Computed values

Task: estimate the vdW-DF3-opt1 result for SrZn₂Ga₃ (space group P6/mmm).
Answer: DOS within ~0.2 eV of EF 0.345 states/eV per atom

Q: What does LDA+SOC give for TaFeNiAl (space group F4̄3m)?
A: The DOS within ~0.2 eV of EF is 0.961 states/eV per atom and the largest on-site spin moment is 0.000 Bohr magnetons.

Q: What does r²SCAN give for SrRuIrAs2 (space group I-4m2) (on the lattice of BaRuIrAs2)?
A: The DOS within ~0.2 eV of EF is 0.372 states/eV per atom, the orientationally averaged unscreened plasma frequency is 3.274 eV, the intraband plasma energy for polarisation parallel to the basal plane is 3.656 eV, the ħω_p,c is 2.331 eV, the bulk resistivity × MFP, directional mean is 22.98 10⁻¹⁶ Ω m² and the ρ0λ within the basal plane is 19.63 10⁻¹⁶ Ω m².

Task: estimate the LAK result for La₄As (space group Pm3̄m).
Answer: DOS within ~0.2 eV of EF 1.933 states/eV per atom

Task: estimate the PBEsol+SOC result for ZrCoPtZn (space group F-43m) (on the lattice of ZrCoNiZn).
Answer: DOS within ~0.2 eV of EF 0.546 states/eV per atom, largest on-site spin moment 0.731 Bohr magnetons and magnitude of the largest atomic orbital magnetic moment 0.017 Bohr magnetons

Task: estimate the rVV10+SOC result for Co₂CrS₄ (space group P4̄2m).
Answer: DOS within ~0.2 eV of EF 0.786 states/eV per atom, largest on-site spin moment 0.740 Bohr magnetons and magnitude of the largest atomic orbital magnetic moment 0.023 Bohr magnetons

Task: estimate the LDA result for HfCu₄Ga (space group F4̄3m).
Answer: DOS within ~0.2 eV of EF 0.555 states/eV per atom

Task: estimate the HSEsol+SOC result for Nb₂Pd₃ (space group Immm) (ε_[010] = +3%, uniaxial).
Answer: DOS within ~0.2 eV of EF 0.580 states/eV per atom

Q: What does LDA give for Y₂GeS (space group R3̄m)?
A: The DOS within ~0.2 eV of EF is 0.300 states/eV per atom and the average Fermi velocity is 4.407 10⁵ m/s.

Task: estimate the LDA result for NbSnSSe3 (space group P3m1).
Answer: DOS within ~0.2 eV of EF 0.623 states/eV per atom

Q: What does vdW-DF2 give for TiNb₂Mo₃ (space group Cmm2)?
A: The DOS within ~0.2 eV of EF is 1.111 states/eV per atom.

Task: estimate the HSE result for Ti₄N₃ (space group Cmmm) (ε_[010] = -0.75%, uniaxial).
Answer: DOS within ~0.2 eV of EF 0.386 states/eV per atom, E(ε) − E(0) 0.629 meV/atom and uniaxial stress (+ tensile, − compressive) -2.316 GPa

Q: What does r2SCAN+SOC give for TaWMoSi₆ (space group Fmm2)?
A: The DOS within ~0.2 eV of EF is 0.262 states/eV per atom.

Q: What does AM05 give for W₂RuNi (space group Pmm2) (+2% [001] uniaxial strain, lateral dimensions fixed) (remark: doubtful: the average over energy may be far from the value at the Fermi level itself, and can even change the other way)?
A: The DOS within ~0.2 eV of EF is 0.934 states/eV per atom.

Q: What does WC give for Pd₄AuIn (space group C2/m) (at 12 GPa)?
A: The DOS within ~0.2 eV of EF is 0.460 states/eV per atom.

Task: estimate the LAK result for Zr2CSb (space group P63/mmc).
Answer: DOS within ~0.2 eV of EF 0.495 states/eV per atom

Q: What does r²SCAN give for NaO₂F₂ (space group C2/m)?
A: The DOS within ~0.2 eV of EF is 0.421 states/eV per atom.

Q: What does r²SCAN give for InAu₂Al (space group P4/mmm)?
A: The DOS within ~0.2 eV of EF is 0.364 states/eV per atom and the average Fermi velocity is 11.10 10⁵ m/s.

Task: estimate the LDA result for Mn2Ga2S5 (space group P-3m1) (remark: not the ground state; doubtful).
Answer: DOS within ~0.2 eV of EF 0.332 states/eV per atom

Task: estimate the AM05 result for Cu₃Sn (space group P6₃/mmc) (remark: doubtful).
Answer: DOS within ~0.2 eV of EF 0.292 states/eV per atom

Task: estimate the HSE result for ScNiZn₄ (space group P6̄m2) (using the YNiZn₄ cell parameters).
Answer: DOS within ~0.2 eV of EF 0.401 states/eV per atom

Task: estimate the AM05 result for YScC (space group P2/m).
Answer: DOS within ~0.2 eV of EF 0.905 states/eV per atom

Q: What does OFR2 give for Ta₂CO (space group P3̄m1)?
A: The DOS within ~0.2 eV of EF is 0.363 states/eV per atom.

Q: What does r2SCAN+D3(BJ)-ATM give for Si₅C₃ (space group R3m) (ε_[0001] = +2%, uniaxial)?
A: The DOS within ~0.2 eV of EF is 0.165 states/eV per atom and the uniaxial stress (+ tensile, − compressive) is 8.087 GPa.

Task: estimate the optB88-vdW result for SrAgLaIn (space group P4mm).
Answer: DOS within ~0.2 eV of EF 0.800 states/eV per atom

Q: What does mBEEF give for Hf₂Zr₂O (space group P3̄m1)?
A: The DOS within ~0.2 eV of EF is 0.703 states/eV per atom.

Q: What does LDA give for Nb₂Pd (space group Fmmm) (biaxially strained by +1% in the (100) plane)?
A: The DOS within ~0.2 eV of EF is 0.709 states/eV per atom, the average Fermi velocity is 5.183 10⁵ m/s, the E(ε) − E(0) is 1.638 meV/atom and the mean in-plane stress σ∥ (positive = tensile) is 1.782 GPa.

Task: estimate the GGA-PBEsol result for Ru₂CoAl₄ (space group R3̄m) (ε_[112̄0] = -2%, uniaxial).
Answer: DOS within ~0.2 eV of EF 0.511 states/eV per atom, E(ε) − E(0) 3.457 meV/atom and uniaxial stress (+ tensile, − compressive) -3.795 GPa

Q: What does LDA give for YZn₃Co₂ (space group Cmmm)?
A: The DOS within ~0.2 eV of EF is 0.801 states/eV per atom, the DOS spin polarization near EF is -30.40 % and the largest on-site spin moment is 0.925 Bohr magnetons.

Task: estimate the r2SCAN+rVV10 result for WRu2Ni (space group P4/mmm) (+2% uniaxial strain along [001], other dimensions held).
Answer: DOS within ~0.2 eV of EF 0.541 states/eV per atom, average Fermi velocity 4.881 10⁵ m/s, E(ε) − E(0) 7.227 meV/atom and uniaxial stress (+ tensile, − compressive) 8.580 GPa

Q: What does r²SCAN give for Cd₂Zn (space group C2/m)?
A: The DOS within ~0.2 eV of EF is 0.299 states/eV per atom.

Q: What does r2SCAN+rVV10 give for niobium disulfide (space group R3̄m) (at 1.5 GPa)?
A: The DOS within ~0.2 eV of EF is 0.600 states/eV per atom and the average Fermi velocity is 4.470 10⁵ m/s.